Calculations on Li3YBi2 in Pmn21 with r2SCAN+rVV10 yield a density of 6.21 g/cm³, a ΔE vs. competing phases of 37 meV atom⁻¹ and an atomization energy per atom of 3.16 eV/atom.
With r²SCAN, we obtain for monoclinic Mg2TaN3 in C2/m a formation enthalpy of -1.32 eV/atom.
Calculations on cubic VPtAl in F-43m with GGA-PBEsol yield a density of 9.15 g/cm³ and a DOS at the Fermi level of 0.03 per eV per atom.
Calculations on triclinic HgZnAsO4 in P-1 with r2SCAN+rVV10 yield a density of 6.05 g/cm³, a ΔE vs. competing phases of 40 meV atom⁻¹ and an atomization energy per atom of 3.67 eV/atom.
Calculations on monoclinic Na3Hg6Sn4F23 in C2 with r²SCAN yield a calculated Kane energy at the minimum direct band gap of 1.49 eV.
With r²SCAN, we obtain for GdOsH6 in R3m a volume of 10.8 Å3/atom.
Calculations on hexagonal Re2Pt in P63/mmc with GGA-PBEsol yield a ρ_el-ph (T = 300 K, lowest-resistivity direction) of 9.71 uOhm cm, a maximum-to-minimum directional resistivity ratio of 2.05 and an electrical resistivity of a square nanowire 8 nm wide at 300 K of 17.2 uOhm cm.
With r2SCAN+rVV10, we obtain for Cs3BiBr6 in C2/c a magnetization M of 0.00 Bohr magnetons per atom.